First-principles data

Q: What does LAK on r2SCAN geometries give for an O atom (bonded to 1 In, 1 Ga and 2 Zn; 3.56 Å from the defect) at an O vacancy holding one H (charge -1; as H on metal; the missing O was bonded to 3 In; nearest metals In at 1.9 Å, In at 2.0 Å, In at 2.2 Å, Zn at 3.0 Å and In at 3.1 Å) in InGaZnO4 (amorphous) (remark: such values missed their lab check; a learned potential made the glass; it may ionize in a larger cell; metals trap two of the electrons, and in HSE06 such forms are almost never as stable as charge +1; the sign means little, as η is near 1)?
A: The quadrupole coupling C_Q of ¹⁷O is 1.11 MHz.